Computed values

compound & symmetry & theory & result \\
\hline
CoNiSi4 & P4/mmm & DFT (r2SCAN) & phonon-limited resistivity at 300 K along the most conductive direction (r2SCAN) 6.10 μΩ·cm; ratio of the largest to the smallest principal resistivity calculated with r2SCAN 1.14; electrical resistivity due to phonon scattering at 77 K, calculated with Ziman's formula and the r2SCAN functional 0.50 μΩ·cm; phonon-limited temperature coefficient of resistivity α (300 K) 0.43 % per K; r2SCAN Drude scattering time τ at 300 K 22.5 fs; Drude plasma frequency calculated with r2SCAN 5.84 eV \\
CaZnSi & P-6m2 & DFT (r2SCAN) & phonon-limited resistivity at 300 K along the most conductive direction (r2SCAN) 29.04 μΩ·cm; ratio of the largest to the smallest principal resistivity calculated with r2SCAN 1.64; electrical resistivity due to phonon scattering at 77 K, calculated with Ziman's formula and the r2SCAN functional 4.57 μΩ·cm; temperature coefficient of resistivity (TCR) due to electron-phonon scattering at 300 K, calculated with r2SCAN 0.38 % per K; r2SCAN Drude scattering time τ at 300 K 10.9 fs; Drude plasma frequency calculated with r2SCAN 3.67 eV \\
Lu$_2$NiIr & Fm$\bar{3}$m & DFT (r2SCAN) & phonon-limited resistivity at 300 K along the most conductive direction (r2SCAN) 6.23 μΩ·cm; ratio of the largest to the smallest principal resistivity calculated with r2SCAN 1; electrical resistivity due to phonon scattering at 77 K, calculated with Ziman's formula and the r2SCAN functional 1.23 μΩ·cm; temperature coefficient of resistivity (TCR) due to electron-phonon scattering at 300 K, calculated with r2SCAN 0.347 % per K; r2SCAN Drude scattering time τ at 300 K 24.5 fs; Drude plasma frequency calculated with r2SCAN 5.67 eV \\
CsRu$_2$P$_2$ & I4/mmm & DFT (r2SCAN) & phonon-limited resistivity at 300 K along the most conductive direction (r2SCAN) 15.60 μΩ·cm \\
B2 LuZn & - & DFT (r2SCAN) & phonon-limited resistivity at 300 K along the most conductive direction (r2SCAN) 19.95 μΩ·cm; ratio of the largest to the smallest principal resistivity calculated with r2SCAN 1; electrical resistivity due to phonon scattering at 77 K, calculated with Ziman's formula and the r2SCAN functional 3.72 μΩ·cm; temperature coefficient of resistivity (TCR) due to electron-phonon scattering at 300 K, calculated with r2SCAN 0.35 % per K; electron momentum relaxation time at 300 K (Drude model) 9.0 fs; Drude plasma frequency calculated with r2SCAN 5.21 eV \\
Sc2RuAg2 & I4/mmm & DFT (r2SCAN) & phonon-limited resistivity at 300 K along the most conductive direction (r2SCAN) 9.90 μΩ·cm; ratio of the largest to the smallest principal resistivity calculated with r2SCAN 2.43; electrical resistivity due to phonon scattering at 77 K, calculated with Ziman's formula and the r2SCAN functional 2.62 μΩ·cm; temperature coefficient of resistivity (TCR) due to electron-phonon scattering at 300 K, calculated with r2SCAN 0.36 % per K; r2SCAN Drude scattering time τ at 300 K 18.4 fs; Drude plasma frequency calculated with r2SCAN 4.04 eV \\
MgPt$_5$Si & P4/mmm & DFT (r2SCAN) & phonon-limited resistivity at 300 K along the most conductive direction (r2SCAN) 13.13 μΩ·cm \\
LiHoIn2 & Cmcm & DFT (r2SCAN) & phonon-limited resistivity at 300 K along the most conductive direction (r2SCAN) 22.67 μΩ·cm; ratio of the largest to the smallest principal resistivity calculated with r2SCAN 1.66; phonon-limited electrical resistivity at 77 K from the Ziman formula 5.56 μΩ·cm; temperature coefficient of resistivity (TCR) due to electron-phonon scattering at 300 K, calculated with r2SCAN 0.351 % per K; r2SCAN Drude scattering time τ at 300 K 10.9 fs; Drude plasma frequency calculated with r2SCAN 3.97 eV \\